Computed values

## β-gallium oxide (C2/m), complex formed by a Mg substitutional on Ga and a Si substitutional on Ga (MgGa–SiGa), charge 0, at a 6-fold site of Ga and a 4-fold site of Ga, C1 symmetry, atom: the defect's Si, with 4 O as neighbours
r²SCAN results
Einstein wavenumber ν̃_E in the stiffest direction with the remaining atoms held fixed: 676 cm^-1
second-highest vibrational wavenumber from the single-atom partial Hessian (all other atoms frozen): 633 cm^-1
Einstein wavenumber along the softest principal axis (all other atoms fixed): 599 cm^-1

## A-type lanthanum oxide, complex formed by an Al substitutional on La and an interstitial H atom (Al_La–H_i), charge -1, Cs symmetry, atom: the defect's H, with 6 La and 6 O as neighbours
r²SCAN results
Einstein wavenumber ν̃_E in the stiffest direction with the remaining atoms held fixed: 1043 cm^-1
second-highest vibrational wavenumber from the single-atom partial Hessian (all other atoms frozen): 893 cm^-1
Einstein wavenumber along the softest principal axis (all other atoms fixed): 762 cm^-1

## 3C-silicon carbide (F-43m), complex formed by an O substitutional on C and an interstitial H atom (O_C–H_i), 3C polytype, charge +1, C2v symmetry, atom: the defect's O, with 2 Si and 1 H as neighbours
r²SCAN results
Einstein wavenumber ν̃_E in the stiffest direction with the remaining atoms held fixed: 728 cm^-1
second-highest vibrational wavenumber from the single-atom partial Hessian (all other atoms frozen): 487 cm^-1
Einstein wavenumber along the softest principal axis (all other atoms fixed): 325 cm^-1

## bixbyite indium oxide (Ia-3), complex formed by a Si substitutional on In and a Ti substitutional on In (SiIn–TiIn), charge +2, C1 symmetry, atom: the defect's Si, with 4 O as neighbours
r²SCAN results
Einstein wavenumber ν̃_E in the stiffest direction with the remaining atoms held fixed: 583 cm^-1
second-highest vibrational wavenumber from the single-atom partial Hessian (all other atoms frozen): 564 cm^-1
Einstein wavenumber along the softest principal axis (all other atoms fixed): 527 cm^-1

## sinoite (disilicon dinitride oxide), complex formed by an Al substitutional on Si and a F substitutional on O (AlSi–FO), charge 0, C1 symmetry, atom: the defect's Al, with 3 N and 1 F as neighbours
HSE06 at r²SCAN's lattice results
Einstein wavenumber ν̃_E in the stiffest direction with the remaining atoms held fixed: 586 cm^-1

## rhombohedral perovskite lanthanum aluminate, complex formed by a Si substitutional on Al and a vacant La site (SiAl–VLa), charge -2, C1 symmetry, atom: the defect's Si, with 6 O as neighbours
RPBE at r²SCAN's lattice results
Einstein wavenumber ν̃_E in the stiffest direction with the remaining atoms held fixed: 481 cm^-1

## C (Fd-3m), N on C's site next to a vacancy of C, charge -2, nearly C3v symmetry, atom: the defect's N, with 3 C as neighbours
HSE06 at r²SCAN's lattice results
Einstein wavenumber ν̃_E in the stiffest direction with the remaining atoms held fixed: 971 cm^-1

## Ge (germanium), complex formed by a substitutional Al impurity and an interstitial F atom (Al_Ge–F_i), at the measured lattice, charge -2, C3v symmetry, atom: the defect's Al, with 1 F and 4 Ge as neighbours
r²SCAN results
Einstein wavenumber ν̃_E in the stiffest direction with the remaining atoms held fixed: 372 cm^-1
second-highest vibrational wavenumber from the single-atom partial Hessian (all other atoms frozen): 355 cm^-1
Einstein wavenumber along the softest principal axis (all other atoms fixed): 355 cm^-1

## o-hafnium oxide (Pca21), complex formed by a C substitutional on O and a C substitutional on O (CO–CO), charge +2, at a 4-fold site of O, C1 symmetry, atom: the other of the defect's two C, with 1 C and 4 Hf as neighbours
r²SCAN results
Einstein wavenumber ν̃_E in the stiffest direction with the remaining atoms held fixed: 1323 cm^-1
second-highest vibrational wavenumber from the single-atom partial Hessian (all other atoms frozen): 616 cm^-1
Einstein wavenumber along the softest principal axis (all other atoms fixed): 333 cm^-1

## quartz (silica) (P3221), P substitutional on O (PO), charge +1, C1 symmetry, atom: the defect's P, with 2 Si as neighbours
HSE06 at r²SCAN's lattice results
remark: the ground state's spin is unsure
Einstein wavenumber ν̃_E in the stiffest direction with the remaining atoms held fixed: 432 cm^-1

## theta-alumina, complex formed by a Si substitutional on Al and a vacant O site (SiAl–VO), charge 0, at a 3-fold site of O, C1 symmetry, atom: the defect's Si, with 3 O and 1 Al as neighbours
RPBE at r²SCAN's lattice results
Einstein wavenumber ν̃_E in the stiffest direction with the remaining atoms held fixed: 526 cm^-1

## cubic boron arsenide (F-43m), complex formed by a C substitutional on As and an interstitial H atom (C_As–H_i), charge -1, C3v symmetry, atom: the defect's H, with 1 B as neighbours
r²SCAN results
remark: further local modes may be missing
Einstein wavenumber ν̃_E in the stiffest direction with the remaining atoms held fixed: 2070 cm^-1
second-highest vibrational wavenumber from the single-atom partial Hessian (all other atoms frozen): 863 cm^-1
Einstein wavenumber along the softest principal axis (all other atoms fixed): 863 cm^-1